| Crystal | Case | Method | Interatomic separation r(Bi-O) for the 6 O atoms closest to Bi [Å] | Force constant k of the Bi–O stretch (6 nearest O atoms) [eV/Å²] |
|---|---|---|---|---|
| magnesium monoxide | Bi_Mg defect, charge state +3 | DFT-r2SCAN | 2.09 | 12.0 |